Calculated properties

Task: estimate the DFT-PBEsol result for the (11-20) face of ordered Cd<sub>0.5</sub>Hg<sub>0.5</sub>Se (P3m1, #156) (4.3 Å slab).
Answer: surface energy 0.20 J/m2

Q: What does DFT-PBE give for Ta<sub>2</sub>Co (I4/mcm, #140)?
A: The density of states within about 0.2 eV of the Fermi level is 0.868 states/eV per atom.

Q: What does DFT-PBEsol give for the V<sub>Zr</sub> (q = 0) defect (4-fold site) in HfZr<sub>2</sub>TiO<sub>8</sub> (I-4, #82) (periodic cell with 24 atoms) (remark: doubtful: the moment doesn't fit the electron count, so bands are partly filled on this k-mesh)?
A: The net spin moment of the cell is 1.002 μB and the largest spin moment on one atom is 0.433 μB.

Q: What does DFT (LDA) give for the (001) face of villiaumite (sodium fluoride) (11.3 Å slab)?
A: The computed smallest direct gap is 6.009 eV.
Experimentally, bulk NaF (Fm-3m) has a band gap of 12.0 eV (298 K, approximate value).

Q: What does DFT-PBEsol give for the (110) surface of NbFeZn2 (P4/mmm) (7.7 Å film)?
A: The mean distance to the nearest neighbour is 2.540 Å, the distance between the film's outermost nuclei is 5.849 Å and the shortest distance between two atoms is 2.439 Å.

Task: estimate the PBEsol+D3 result for the Al<sub>P</sub> (q = 0) defect in AlPS<sub>2</sub>Se<sub>2</sub> (P-4, #81) (24-atom supercell, elemental reference states) (remark: doubtful: it includes the strain energy of another functional's geometry).
Answer: formation energy 0.42 eV

Task: estimate the DFT-PBE result for F substituting for O (site 1 of 5) in W3MoO12 (Amm2) (1 in 24) (remark: doubtful).
Answer: lattice constant c 7.958 Å and mean distance from the doped site to its nearest neighbour 2.002 Å

Task: estimate the PET-OMat-S (machine-learned potential) result for the (11-20) face of Cd<sub>3</sub>ZnS<sub>2</sub>Se<sub>2</sub> (R3m, #160) (8.2 Å slab).
Answer: surface energy 0.23 J/m2